Simulation summary

formula, symmetry, method, highest zone-centre vibrational wavenumber excluding the longitudinal-optical (LO) shift [1/cm], relative contribution of the strongest band to the total infrared intensity [%], band strength A of the most intense infrared absorption [km/mol per formula unit], total IR intensity per unit volume [km/mol per Å³]
InAl2BiSb2, Imm2, r²SCAN+rVV10, 322, 31, 347, 5.93